First-principles data

Q: What does PW91 give for PtNi3Cu2Al4 [P3m1, no. 156] (under biaxial strain of +1% in the (10-10) plane)?
A: The V/N is 14 Å3/atom.

Q: What does PBE+D3(BJ) give for TaSbCl [P3m1, no. 156] (6 GPa)?
A: The cell length a is 3.092 Å, the cell parameter along the c axis is 7.120 Å, the volumetric mass density is 9.524 g cm⁻³, the average nearest-neighbor distance ⟨dNN⟩ is 2.645 Å, the shortest Sb–X distance (X in the first shell) is 2.934 Å and the maximum first-shell bond length around antimony is 3.092 Å.

Task: estimate the PBE0 result for Na2Mg3Te4 [P-43m].
Answer: computed bandgap 3.8 eV

Task: estimate the PET-OMAD-S (machine-learned potential) result for TiTaNbRu3 [Amm2, no. 38] (under biaxial strain of -3.6% in the (010) plane).
Answer: total energy per atom referenced to zero strain 46.12 meV per atom and average in-plane stress (σxx + σyy)/2 (tensile > 0) -14.91 GPa